formula & case & theory & remark & ionization energy [eV] \\
\hline
HfTiSiGeTe₈ & 2D sheet & revPBE & doubtful & 4.6 \\
InGaNb₂S₄Se₄ & 2D sheet, using the ScInNb₂S₄Se₄ cell parameters & DFT-r2SCAN & doubtful & 5.7 \\
WMoTe₄ & 2D sheet & DFT-PBE & - & 4.8 \\
HfSnSe₂S₂ & 2D sheet, uniaxially strained in-plane by -0.8%, normal to a shortest lattice vector & DFT-HSE06 & doubtful & 6.5 \\
Sb₂SeTe₂ & 2D sheet, both in-plane lattice constants changed by +2.25% & DFT-r2SCAN & doubtful & 5.8 \\
WTe₂ & 2D sheet & DFT-PBEsol & - & 4.8 \\
CrOCl & 2D sheet & DFT-PBEsol & - & 5.5 \\
SnO & 2D sheet, +1.2% uniaxial strain along the shortest lattice vector & DFT-r2SCAN & - & 5.7 \\